SbSc₂Te (101̄1) surface [P6₃/mmc], terminated by half a plane of Sb, with Te beneath by r²SCAN+rVV10 -> surface relaxation Δz of the outer Sb atoms (relative to the slab center, outward positive) 0.13 Å
AsS₄Sc₅ (001) surface [Immm], terminated by half a plane of ScAs, with ScS beneath by r2SCAN -> surface relaxation Δz of the outer Sc atoms (relative to the slab center, outward positive) -0.34 Å, surface relaxation Δz of the outer As atoms (relative to the slab center, outward positive) 0.13 Å
FMgNaO₄S (110) surface [C2/c], O-terminated, with NaSO beneath by r2SCAN -> surface relaxation Δz of the outer O atoms (relative to the slab center, outward positive) -0.22 Å
Ba₃Ga₂Sb₄ (001) surface [C2/m], Ba-terminated, with Sb beneath by r²SCAN+rVV10 -> surface relaxation Δz of the outer Ba atoms (relative to the slab center, outward positive) -0.54 Å